r2SCAN gives Zr-segregated Cu(111)/wz-AlN(0001) coincidence interface, Al-terminated (solute in place of Cu, 1.2 Å away from the interface plane, areal density one solute per 0.72 nm², 13:9 cell matching, rotation angle 13.9°, AlN in-plane strains of -2.2% and -2.2%) (remark: not checked against measurements; an idealized interface, with no sites tried inside the AlN) an E_seg relative to a substitutional site in bulk Cu (negative if bound) of -0.24 eV.

r2SCAN predicts that interfacial Mg in the Cu(111)/TaN(111) coincidence cell (rocksalt TaN terminated by Ta) (most open Cu site, solute density 1/0.72 nm⁻², coincidence cell 13:9, twist 13.9°, ε(TaN) = -2.3%, -2.3%) (remark: not checked against measurements; an idealized interface, with no sites tried inside the TaN; the partner has distorted) has an E_seg relative to a substitutional site in bulk Cu (negative if bound) of 0.07 eV.

r2SCAN gives Te at the Σ3 (111)[1-10] symmetric tilt grain boundary in fcc Cu (substituting for Cu 2.1 Å from the boundary plane, one solute atom per 0.66 nm²) (remark: this method missed its lab check) an E_seg relative to a substitutional site in bulk Cu (negative if bound) of 0.02 eV.

r2SCAN predicts that Ti solute at the CSL-matched Cu(111)‖W(110) interface (Cu site, d = 3.1 Å from interface, 1.11 nm²/solute atom, surface cells 10:8, twist θ = 5.3°, ε(W) = -0.3% and -2.3%) (remark: not checked against measurements; an idealized interface, with no sites tried inside the W) has an E_seg relative to a substitutional site in bulk Cu (negative if bound) of -0.17 eV.

r²SCAN+rVV10 gives Cl at the coincidence interface of Cu(111) with two sheets of 2H-MoS2 (substituting on the most compressed Cu site, one solute atom per 1.04 nm², matched at 19:12 surface cells, rotated by 6.6°, MoS2 strained by -0.2% and -0.2%) (remark: not checked against measurements; an idealized interface, with no sites tried inside the MoS2) an E_seg relative to a substitutional site in bulk Cu (negative if bound) of 0.06 eV.

r2SCAN gives Nb at the Cu(111)/TiN(111) coincidence interface with N-terminated TiN (solute in place of Cu, 0.4 Å away from the interface plane, areal density one solute per 0.66 nm², 4:3 cell matching, rotation angle 30°, TiN in-plane strains of -2.4% and -2.4%) (remark: not checked against measurements; an idealized interface, with no sites tried inside the TiN; may depend strongly on the coverage; the two sides sheared, so it depends on the coverage) an E_seg relative to a substitutional site in bulk Cu (negative if bound) of -2.35 eV.

r2SCAN gives Bi at the coincidence interface of Cu(111) with Si-terminated 3C-SiC(111) (substituting on the most compressed Cu site, one solute atom per 0.72 nm², matched at 13:9 surface cells, rotated by 13.9°, SiC strained by -1.4% and -1.4%) (remark: not checked against measurements; an idealized interface, with no sites tried inside the SiC) an E_seg relative to a substitutional site in bulk Cu (negative if bound) of -0.02 eV.

r2SCAN gives Re at the coincidence interface of Cu(111) with bcc Ta(110) (solute on the most open Cu site, 0.78 nm² per solute atom, 14:10 surface-cell match, 10.2° rotation, Ta strain 3.1% and -2.7%) (remark: not checked against measurements; an idealized interface, with no sites tried inside the Ta) an E_seg relative to a substitutional site in bulk Cu (negative if bound) of -1.48 eV.

r2SCAN gives interfacial Pt in the Cu(111)/SiO₂(0001) coincidence interface (crystalline SiO₂, α-quartz structure, O-terminated) (on the highest-compression Cu site, 1 solute per 0.66 nm², 4:1 surface-cell ratio, 0° in-plane rotation, SiO₂ under 2.8% and 2.8% strain) (remark: not checked against measurements; an idealized interface, with no sites tried inside the SiO2) an E_seg relative to a substitutional site in bulk Cu (negative if bound) of 0.09 eV.